First-principles data

We ran r2SCAN+U on tetragonal GeMoO₄ [I4₁md, tetragonal] and found that its theoretical least direct gap is 0.99 eV.